Simulation summary

intermetallic FeMg2 (Cmcm, No. 63) by SevenNet-0 (machine-learned potential) → enthalpy of formation 0.23 eV atom⁻¹
intermetallic ScMgPt2Al (I-4m2, No. 119) by GGA-PBEsol → electronic density of states near the Fermi level (within about 0.2 eV) 0.528 states/eV per atom, C11 117.0 GPa, C12 121.1 GPa, C13 107.3 GPa, C33 232.7 GPa, C44 18.05 GPa
ScAlSi (scandium aluminum silicide) (P-62m, No. 189) by GGA-PBEsol → electronic density of states near the Fermi level (within about 0.2 eV) 0.427 states/eV per atom, Hill shear modulus 65.33 GPa, polycrystalline Young's modulus (Hill) 161.4 GPa, C11 190.8 GPa, C12 66.02 GPa, C13 63.69 GPa
MgHg2Zn5S8 (magnesium mercury zinc sulfide) (P3m1, No. 156) by revTPSS (remark: doubtful: it includes the strain energy of another functional's geometry) → enthalpy of formation -0.63 eV atom⁻¹
intermetallic Mg2RuIn (Imm2, No. 44) by PBEsol+SOC → electronic density of states near the Fermi level (within about 0.2 eV) 0.321 states/eV per atom, average Fermi velocity 4.282 10⁵ m/s
MgY3N (magnesium yttrium nitride) (Pm-3m, No. 221), (001) in-plane biaxial strain of +3% by HSE → energy relative to the unstrained structure 13.22 meV atom⁻¹, average in-plane stress (tensile positive) 3.309 GPa
Hg2SnGeP4 (I-4, No. 82) by HSE → computed Eg^dir 0.586 eV, directionally averaged hole effective mass (harmonic mean) 0.103 m_0
Ag2ZnGeS4 (Pc, No. 7) by r²SCAN → me* 0.19 m_0
intermetallic Ag5Au (Pmmm, No. 47) by GAM → electronic density of states near the Fermi level (within about 0.2 eV) 0.273 states/eV per atom
intermetallic Mo2RuAl (Immm, No. 71) by HSE → computed band gap 0.00 eV
In4Al3P6Sb (Cm, No. 8) by r²SCAN → minimum optical phonon frequency ω_min at the Γ point (imaginary modes negative) 55.64 cm^-1
ScRhAu2 (P4/mmm) by HSE → minimum optical phonon frequency ω_min at the Γ point (imaginary modes negative) 93.98 cm^-1
V2SiMoC4 (P3m1, No. 156), (0001) in-plane biaxial strain of -0.5% by r²SCAN → out-of-plane strain ε⊥ for the (0001) orientation 0.473 %
intermetallic Pt3ZnGa2 (P4/mmm, No. 123) by r²SCAN → minimum optical phonon frequency ω_min at the Γ point (imaginary modes negative) 32.85 cm^-1
Lu2RuNi3 (R-3m), -3.6% biaxial strain in the (10-10) plane by r²SCAN → minimum optical phonon frequency ω_min at the Γ point (imaginary modes negative) 103.9 cm^-1
intermetallic Ta7In (Fm-3m, No. 225) by MS-B86bl → mean atomic volume 18.3 Å3/atom
Cs2NbOCl5 (I4mm, No. 107) by DSH → computed Eg^dir 5.531 eV
MgGa2SnN4 (magnesium gallium tin nitride) (I-42m, No. 121) by GGA-PBEsol (remark: doubtful) → average electronic part of the relative permittivity 6.417, orientationally averaged refractive index in the long-wavelength limit 2.533
Pb5SSe3Te (I4mm, No. 107), under uniaxial strain of -1.5% in the [001] direction by GFN1-xTB (tight binding) (remark: without LO-TO splitting) → highest optical phonon frequency at Γ 268 cm^-1
NiSnF6 (R-3), at 5 GPa by PBEsol+SOC → net magnetic moment μ 0.25 μB/atom
LaYCuZn (F-43m), on the lattice of LaYAgZn by AM05 → electronic density of states near the Fermi level (within about 0.2 eV) 1.018 states/eV per atom, average Fermi velocity 3.082 10⁵ m/s
KIBr2 (P63/mmc, No. 194) by rev-vdW-DF2 → enthalpy of formation -1.16 eV atom⁻¹
CsHSe (R3m) by GGA-PBEsol → mean atomic volume 32.3 Å3/atom
intermetallic VAu5 (P2/m, No. 10), (001) in-plane biaxial strain of +0.75% by HSEsol → computed band gap 0.00 eV
SnSi5 (tin silicide) (P3m1, No. 156), (0001) in-plane biaxial strain of +1.5% by HSE → computed Eg^dir 0.958 eV, energy relative to the unstrained structure 5.797 meV atom⁻¹, average in-plane stress (tensile positive) 2.796 GPa
intermetallic CuGaAl (I4mm, No. 107) by GGA-PBEsol → product of resistivity and electron mean free path in the ab plane 6.122 10⁻¹⁶ Ω m², c-axis resistivity–mean free path product 6.167 10⁻¹⁶ Ω m²
Bi3PS2 (Immm, No. 71) by GGA-PBEsol → enthalpy of formation -0.11 eV atom⁻¹
RbPtO6Br (P312) by r²SCAN → mean atomic volume 15.7 Å3/atom
kesterite-type Cu2ZnGeSe4, at the lattice parameters of Cu2ZnSnSe4 by r²SCAN → mean NN distance 2.456 Å, average Ge-site bond length (4 nearest neighbors) 2.451 Å
ScSbS2F2 (Pmn21, No. 31) by rVV10 → enthalpy of formation -2.12 eV atom⁻¹
Cs2CoCl5F (I4mm, No. 107) by r²SCAN → mean atomic volume 28.7 Å3/atom
B1 CdS, uniaxial ε_[110] = +1%, ε⊥ = 0 by r²SCAN → energy relative to the unstrained structure 0.551 meV atom⁻¹, axial stress under uniaxial loading (tensile positive) 1.297 GPa